Computed values

CuNb4Se8 (C2/m) by r²SCAN+rVV10 -> interband imaginary permittivity ε″ at 3 eV 10, interband imaginary permittivity ε″ at 5 eV 11